Compound; Space group; Case; Theory; Result
OsAl; Pm-3m; Au on Os's site; r2SCAN; "QTAIM atomic charge q(Au) -1.61 e; magnetic moment on the Au atom 0 μB; trace of the relaxation volume tensor 3.2 Å³; d_min(Au-Al) 2.68 angstrom; d_min(Au-Os) 2.99 angstrom"
zirconium carbide (ZrC); No. 225; one excess Au atom, occupying a C site after displacing its C atom; r2SCAN; "QTAIM atomic charge q(Au) -1.03 e; magnetic moment on the Au atom 0 μB; trace of the relaxation volume tensor 28.7 Å³; d_min(Au-Zr) 2.60 angstrom; d_min(Au-C) 2.67 angstrom"